Calculated properties

Within r²SCAN, Ba2SrAs2 in P-3m1 (remark: doubtful) is found to have a static dielectric constant of 18.6.
BeCd2ZnS4 in R3m (-2.4% uniaxial strain along [11-20]) was studied in r²SCAN, where its static dielectric constant equals 9.4.